Simulation summary

[HSE06] wurtz-stannite Cu₂CdSiS₄, Bi-for-S substitution (site 1 of 3), 1 in 16: calculated E_gap (HOMO-LUMO) = 0.776 eV, net spin magnetic moment per cell = 1 Bohr magnetons, highest spin moment of any atom = 0.227 Bohr magnetons